Simulation summary

## single Ru adatom on the Co_0.75Au_0.25 top layer of Co(0001)
RPBE results
remark: the added element's arrangement is assumed
distance to the nearest Co atom (at the easiest hop's saddle): 2.25 Å
height above the clean surface's outermost atom (at the easiest hop's saddle): 1.46 Å
Bader charge (at the easiest hop's saddle): 0.13 e
magnitude of its Hirshfeld spin moment (at the easiest hop's saddle): 2.37 μB